First-principles data

Crystal & Method & Remark & Result \\
\hline
β-AlGaO$_3$/β-Ga$_{1.5}$Al$_{0.5}$O$_3$, pseudomorphic on β-Al$_{1.5}$In$_{0.25}$Ga$_{0.25}$O$_3$(010) & a dielectric-dependent hybrid+SOC & this method failed a lab check: barrier for holes & band offset VBM(β-AlGaO3) − VBM(β-Ga1.5Al0.5O3) -0.086 eV \\
Mg$_{0.5625}$Cd$_{0.4375}$Se/Al$_{0.5625}$In$_{0.4375}$As, pseudomorphic on InP(110) & HSE06+SOC & - & band offset VBM(Cd$_{0.4375}$Mg$_{0.5625}$Se) − VBM(In$_{0.4375}$Al$_{0.5625}$As) -1.097 eV; calculated band gap of Mg0.5625Cd0.4375Se 2.458 eV; calculated band gap of Al0.5625In0.4375As 1.497 eV \\
InSb$_{0.3125}$P$_{0.6875}$/Ga$_{0.5}$Al$_{0.5}$Sb, pseudomorphic on GaSb(001) & HSE06+SOC & - & band offset VBM(InP$_{0.6875}$Sb$_{0.3125}$) − VBM(Al$_{0.5}$Ga$_{0.5}$Sb) -0.238 eV; calculated band gap of Ga0.5Al0.5Sb 1.184 eV \\
β-In0.5Al1.5O3/β-Ga2O3, pseudomorphic on β-In0.5Al1.5O3(010) & a dielectric-dependent hybrid+SOC & this method failed a lab check: barrier for holes & band offset VBM(β-In0.5Al1.5O3) − VBM(β-Ga2O3) -0.249 eV \\